Calculated properties

| compound | symmetry | system | functional | remark | surface energy γ [J/m2] |
|---|---|---|---|---|---|
| Pt7IrMo | No. 42 | (001) facet | DFT-r2SCAN | - | 1.96 |
| ThSc8Nd7O24 | No. 6 | (011) facet | DFT-r2SCAN | - | 1.22 |
| Co2TiScSi2 | No. 31 | (011) facet | DFT-r2SCAN | - | 1.81 |
| Al2TeS2 | No. 109 | (101) facet | r2SCAN+rVV10 | may be polar | 0.87 |
| Ba2SrMg2Cu2P4 | P-3m1 | (0001) surface | DFT-r2SCAN | - | 0.78 |
| ZrBr2 | No. 2 | (010) facet | r2SCAN+rVV10 | - | 0.21 |
| Bi2Ba3O | No. 63 | (131) facet | r2SCAN+rVV10 | - | 0.54 |
| Cu2Ba3Ge2 | No. 71 | (001) facet | r2SCAN+rVV10 | - | 0.42 |
| Ti2CaO4 | No. 63 | (130) facet | DFT-r2SCAN | - | 1.03 |
| MoNb3Y12O27N | No. 1 | (1-10) facet | DFT-r2SCAN | may be polar | 1.11 |
| Ni7Si | Fm-3m | (211) surface | DFT-PBEsol | - | 2.57 |
| GdKCs2H6 | No. 225 | (210) facet | DFT-r2SCAN | - | 0.29 |
| Pd3Te2 | No. 155 | (11-23) facet | DFT-r2SCAN | - | 0.67 |
| Sr4GeTe2 | No. 122 | (112) facet | DFT-r2SCAN | - | 0.57 |
| Co5K3O10 | No. 20 | (010) facet | r2SCAN+U+rVV10 | - | 1.45 |
| Ca4Sr4Ba4H5F19 | No. 111 | (113) facet | DFT-r2SCAN | - | 0.35 |
| Ga2CuLi4SbS8 | No. 111 | (102) facet | DFT-r2SCAN | may be polar | 0.54 |
| NbHf2C2 | No. 15 | (11-1) facet | DFT-r2SCAN | - | 2.42 |
| Zn3Co | No. 139 | (116) facet | r2SCAN+rVV10 | - | 1.62 |
| Ac2Sr29O32 | No. 12 | (110) facet | DFT-r2SCAN | may be polar | 0.79 |
| Rh2Sc5 | No. 15 | (11-1) facet | DFT-r2SCAN | - | 1.40 |
| Sc3Mo8N16 | R-3m | (0001) surface | DFT-r2SCAN | - | 1.81 |
| Ga15TlAs16 | No. 217 | (211) facet | DFT-r2SCAN | - | 0.84 |
| NbSeO3F3 | No. 148 | (0001) facet | r2SCAN+rVV10 | - | 0.12 |